| crystal | space group | system | theory | remark | result | lab value |
|---|---|---|---|---|---|---|
| Mo2NbTi | P2/m, monoclinic | - | r²SCAN | - | isotropic Poisson ratio (VRH) 0.368; aggregate compressional wave velocity VP 5.728 km s⁻¹; polycrystalline shear wave velocity 2.617 km s⁻¹; Debye temperature from elastic constants 346.6 K | - |
| WNbSi4 | P4/mmm, tetragonal | - | GGA-PBEsol | doubtful | ħω_p,c 2.284 eV | - |
| PtTa2W | P4/mmm, tetragonal | - | GGA-PBEsol | - | mean ρ0 × λ over crystal directions 9.524 10⁻¹⁶ Ω m²; ρ0λ within the basal plane 9.829 10⁻¹⁶ Ω m²; ρλ along the c-axis 8.968 10⁻¹⁶ Ω m²; isotropic Poisson ratio (VRH) 0.353; aggregate compressional wave velocity VP 4.498 km s⁻¹; polycrystalline shear wave velocity 2.145 km s⁻¹ | - |
| zinc-blende GaAs | F-43m | at 4 GPa | HSE06@PBE | - | theoretical bandgap 1.71 eV | GaAs (sphalerite, F-43m) at ambient pressure: band gap 1.43 eV (at Γ) |
| CuAu-ordered AlGaAs2 | P-4m2, tetragonal | +1.6% [001] uniaxial strain | PBEsol on HSE06 bands+SOC | - | isotropic average of the electron mobility at room temperature 1381 cm² V⁻¹ s⁻¹; longitudinal electron mobility (parallel to stress, 300 K) 1533 cm² V⁻¹ s⁻¹; electron mobility μe at room temperature averaged over directions normal to the stress axis 1305 cm² V⁻¹ s⁻¹; one-third of the trace of the hole mobility tensor at room temperature 312.5 cm² V⁻¹ s⁻¹; hole mobility parallel to the applied stress at room temperature 253.4 cm² V⁻¹ s⁻¹; mean hole mobility transverse to the applied stress at room temperature 342.0 cm² V⁻¹ s⁻¹ | - |
| NbTiCN | P4/mmm, tetragonal | - | GGA-PBEsol | without LO-TO splitting | ω_max(Γ) 606 cm⁻¹ | - |
| B19 IrMo | - | - | PET-OMAD-S (machine-learned potential) | without LO-TO splitting | ω_max(Γ) 233 cm⁻¹ | - |
| beta-Pd3Mg | - | - | rev-vdW-DF2 | - | density of electronic states g(E) within roughly 0.2 eV on either side of the Fermi level 1.000 states/eV per atom | - |